Computed values

crystal; space group; method; lowest optical phonon at the zone centre (negative if imaginary) [cm⁻¹]
Cd6SnSSe6; R3m, rhombohedral; DFT (r2SCAN); 30.05
ZnSb2Te; R3m; rev-vdW-DF2; 35.14
Rh2Pt3; R-3m, rhombohedral; PET-OMat-S (machine-learned potential); 45.15
Sc4Sb2PSe; P4/mmm, tetragonal; hybrid DFT (HSE06); 71.23
ScWB2; Amm2, orthorhombic; PET-OMat-S (machine-learned potential); 240.0
WCr4Al; F-43m, cubic; DFT-PBEsol; 180.3
AuSbO2; R-3m, rhombohedral; AM05; 20.92
Co3NP; Cmcm, orthorhombic; DFT (r2SCAN); 131.1
Rb2PdF3I; Amm2; SevenNet-l3i5 (machine-learned potential); 29.17
SrNa2SiTe4; I222, orthorhombic; SOGGA; -30.58
Zr2InTe4; P2/m, monoclinic; MACE-MPA-0 (machine-learned potential); 32.07
NbRuFeIn; F-43m, cubic; HSE12s; 191.9
HgSnGePAs; Pm; PET-MAD-S 1.6 (machine-learned potential); 32.24
LuAu2O4; I4_1/a, tetragonal; MACE-MPA-0 (machine-learned potential); 94.82
Ir3Si4; R-3m, rhombohedral; MACE-MPA-0 (machine-learned potential); 62.51
W2CoPt; Pmmm; MACE-MPA-0 (machine-learned potential); 82.87